Computed values

Q: What does ωB97X-D3(BJ) give for gaseous [(CuF)2]⁺ (doublet, cation of: copper monofluoride dimer)?
A: The R_Cu–Cu is 3.753 angstrom and the minimum interatomic separation between Cu and F is 1.696 angstrom.

Q: What does ωB97X-D3(BJ) give for gaseous [CuBr]2 (name: copper monobromide dimer)?
A: The R_Cu–Cu is 2.422 angstrom and the minimum interatomic separation between Cu and Br is 2.376 angstrom.